At the ωB97M-V/SMD//B3LYP-D4 with no outer waters level, [Bi(C5H7O2)(H2O)6]²⁺(aq) (square antiprismatic, singlet, ligand bound by 2 carbonyl O; ligand, in any protonation state: acetylacetonate) shows a lowest Wiberg bond order from Bi to the ligand's carbonyl O of 0.37, a highest Wiberg bond order from Bi to the ligand's carbonyl O of 0.40, a WBI_min(Bi–OH2) of 0.13 and a WBI_max(Bi–OH₂) of 0.23.